Simulation summary

At the GFN1-xTB (tight binding) level, AlB₃N₄ [No. 6] (ε = -1.5% along [001], all other strain components zero) shows a strain energy of 1.244 meV per atom and a uniaxial stress σ (positive in tension) of -3.374 GPa.
At the r2SCAN level, Pt₂P₃N [No. 4] (ε_[010] = -4.5%, uniaxial) shows a strain energy of 35.93 meV per atom and a uniaxial stress σ (positive in tension) of -18.60 GPa.
At the SevenNet-l3i5 (machine-learned potential) level, Cu2Co2PtNi [P4/mmm] (+1% biaxial strain in the (001) plane, other dimensions held) shows a strain energy of 3.492 meV per atom and an average in-plane normal stress (+ tensile, − compressive) of 4.489 GPa.
According to PET-OMAD-S (machine-learned potential), TiAl3-type Pd₃In [No. 139] (+2% (110) biaxial strain) has a strain energy of 7.642 meV per atom and an average in-plane normal stress (+ tensile, − compressive) of 3.902 GPa.
According to LDA, BiSbOS2 [P4/nmm] (-1.5% biaxial strain in the (001) plane) has a strain energy of 6.382 meV per atom and an average in-plane normal stress (+ tensile, − compressive) of -3.371 GPa.
At the r2SCAN level, wurtzite boron monophosphide (ε_[112̄0] = +2%, uniaxial) shows a strain energy of 5.770 meV per atom and a uniaxial stress σ (positive in tension) of 7.981 GPa.
At the r2SCAN+D3(BJ)-ATM level, rhombohedral ZnIn2S4 [R3m] (+1% biaxial strain in the (0001) plane) shows a strain energy of 1.838 meV per atom and an average in-plane normal stress (+ tensile, − compressive) of 1.278 GPa.
According to r2SCAN, InAl₃Ga₂N₆ [No. 8] (+3% (001) biaxial strain) has a strain energy of 25.77 meV per atom and an average in-plane normal stress (+ tensile, − compressive) of 11.42 GPa.
At the AM05 level, AlB₃P₄ [No. 8] (-0.8% (010) biaxial strain) shows a strain energy of 1.863 meV per atom and an average in-plane normal stress (+ tensile, − compressive) of -2.760 GPa.
At the MACE-MPA-0 (machine-learned potential) level, Sr₂PtAl [No. 160] (ε_[112̄0] = -2%, uniaxial) shows a strain energy of 1.215 meV per atom and a uniaxial stress σ (positive in tension) of -0.555 GPa.
At the PET-OMat-S (machine-learned potential) level, LaNiO₄ [No. 2] (ε_[001] = -2%, uniaxial) shows a strain energy of 1.454 meV per atom and a uniaxial stress σ (positive in tension) of -1.806 GPa.
At the r2SCAN+D4 level, cubic zinc monosulfide (ε = +2% along [001], all other strain components zero) shows a strain energy of 2.608 meV per atom and a uniaxial stress σ (positive in tension) of 2.143 GPa.
At the r2SCAN level, bismuth orthoniobate [No. 15] (+1% (001) biaxial strain) shows a strain energy of 1.101 meV per atom and an average in-plane normal stress (+ tensile, − compressive) of 1.270 GPa.
According to r2SCAN, B₂AsSb [No. 115] (ε = -2.25% along [001], all other strain components zero) has a strain energy of 6.201 meV per atom and a uniaxial stress σ (positive in tension) of -5.536 GPa.
At the EAM (force field) level, B11 TiCu (+2.4% (100) biaxial strain) shows a strain energy of 2.841 meV per atom and an average in-plane normal stress (+ tensile, − compressive) of 1.450 GPa.
According to SG4, InGaAsSb [No. 25] (ε_[100] = -4.5%, uniaxial) has a strain energy of 12.13 meV per atom and a uniaxial stress σ (positive in tension) of -3.084 GPa.
At the LDA level, Pb₃CdSe₄ [No. 12] (-1.5% (010) biaxial strain) shows a strain energy of 3.853 meV per atom and an average in-plane normal stress (+ tensile, − compressive) of -1.611 GPa.
At the PBEsol level, AcAg₂BS₄ [No. 23] (ε_[100] = -2.4%, uniaxial) shows a strain energy of 2.427 meV per atom and a uniaxial stress σ (positive in tension) of -1.685 GPa.
According to PBEsol, Li₃AgCl₄ [No. 160] (-1% (0001) biaxial strain) has a strain energy of 0.463 meV per atom and an average in-plane normal stress (+ tensile, − compressive) of -0.345 GPa.
At the optPBE-vdW level, ferroelectric orthorhombic hafnium(IV) oxide (ε_[100] = +0.5%, uniaxial) shows a strain energy of 0.224 meV per atom and a uniaxial stress σ (positive in tension) of 1.509 GPa.
According to rMS-RPBEl, gamma-trigermanium tetranitride (ε_[001] = -1%, uniaxial) has a strain energy of -0.264 meV per atom and a uniaxial stress σ (positive in tension) of -2.545 GPa.
According to LDA, Ga₅AlP₂As₄ [No. 146] (ε_[11̄00] = +1.2%, uniaxial) has a strain energy of 1.174 meV per atom and a uniaxial stress σ (positive in tension) of 1.449 GPa.
According to optB88-vdW, lithium hydroselenide [No. 9] (ε_[001] = +1.6%, uniaxial) has a strain energy of 0.350 meV per atom and a uniaxial stress σ (positive in tension) of 0.402 GPa.
According to PET-OMAD-S (machine-learned potential), AlB2N3 [Imm2] (-1.5% uniaxial strain along [010]) has a strain energy of 2.843 meV per atom and a uniaxial stress σ (positive in tension) of -8.536 GPa.